Simulation summary

We ran r2SCAN+rVV10 on r2SCAN geometries on an extra Mo atom in amorphous Ta2O5 (charge +4, Fermi level at mid-gap, mean over cells' lowest sites) (remark: not checked against measurements; a learned potential made the glass) and found that its solution energy referenced to bulk Mo is -1.79 eV and its solution energy relative to an isolated Mo atom is -7.78 eV.

We ran r2SCAN+rVV10 on AlMe3 adsorbed on AlN(0001), with NH2 on three in four of the top Al atoms and NH3 on the rest (coverage 1.00 per nm², intact) (remark: not checked against measurements; the slab has an unscreened polarization field; counts from the monomer, though the vapour can be largely dimers) and found that its adsorbate binding energy Eb (more negative = stronger binding) is -1.17 eV.